formula  space group  system  theory  remark  result  experiment
Sr2ZnAsBi  Cmc21  Sn substituting for Bi, 1 in 6  HSE06  -  calculated width of the largest electronic gap close to EF 0.227 eV; calculated ε(lowest unoccupied) − ε(highest occupied) 0.000 eV  -
monoclinic ZrGe2N4  Cc, no. 9  indium substitutional on zirconium (InZr), In doping level: 25%  LDA  doubtful  calculated width of the largest electronic gap close to EF 1.095 eV  -
tetragonal Tl6SI4  P4/mnc, no. 128  bromine substitutional on iodine (BrI), 1-in-16 replacement  LDA  -  calculated width of the largest electronic gap close to EF 1.566 eV; calculated ε(lowest unoccupied) − ε(highest occupied) 1.566 eV  undoped Tl6SI4 (P4/mnc): band gap = 2.04 eV
spinel MgIn2Se4  -  -  CAM-B3LYP  -  calculated width of the largest electronic gap close to EF 4.268 eV; calculated ε(lowest unoccupied) − ε(highest occupied) 4.268 eV  -
rhombohedral CsCrTe2  R-3m, no. 166  -  HSE06  -  calculated width of the largest electronic gap close to EF 0.836 eV; calculated ε(lowest unoccupied) − ε(highest occupied) 0.836 eV; maximum spin magnetic moment on a single atom 3.538 μB  -
tetragonal CsMg4PAs2  P4/mmm, no. 123  tin substitutional on phosphorus (SnP), 1-in-4 replacement  HSE06  -  calculated width of the largest electronic gap close to EF 1.201 eV; calculated ε(lowest unoccupied) − ε(highest occupied) 0.000 eV; net spin magnetisation per cell 1 μB; maximum spin magnetic moment on a single atom 0.215 μB  -
K4H2ClBr  P2/m  neutral H vacancy (site 2 of 2), 32-atom cell  HSE12  -  calculated width of the largest electronic gap close to EF 2.817 eV; calculated ε(lowest unoccupied) − ε(highest occupied) 1.315 eV; net spin magnetisation per cell 1 μB; maximum spin magnetic moment on a single atom 0.023 μB  -
monoclinic ScIn6GaN8  Pm, no. 6  neutral indium self-interstitial (In_i), 32 atoms/cell  HSE06  -  calculated width of the largest electronic gap close to EF 0.358 eV; calculated ε(lowest unoccupied) − ε(highest occupied) 0.000 eV  -
tetragonal InCuFe2Se4  I-42m, no. 121  mercury substitutional on indium (HgIn), 1-in-4 replacement  HSE06  doubtful: the run may have ended in a false, metastable or unconverged electronic or spin state  calculated width of the largest electronic gap close to EF 1.442 eV; calculated ε(lowest unoccupied) − ε(highest occupied) 0.000 eV  -
trigonal Cd3Zn5S4Se4  P3m1, no. 156  neutral zinc self-interstitial (Zn_i), 48 atoms/cell  r²SCAN+D3(BJ)  -  calculated width of the largest electronic gap close to EF 0.704 eV; calculated ε(lowest unoccupied) − ε(highest occupied) 0.570 eV  -
RbNaHg2Br6  R-3  -  HSE06  -  calculated width of the largest electronic gap close to EF 3.322 eV; calculated ε(lowest unoccupied) − ε(highest occupied) 3.322 eV  -
trigonal Mg2BeCd3Te6  P3m1, no. 156  neutral tellurium vacancy (VTe) (site 6 of 6), 48 atoms/cell  HSE06  -  calculated width of the largest electronic gap close to EF 1.164 eV; calculated ε(lowest unoccupied) − ε(highest occupied) 1.164 eV  -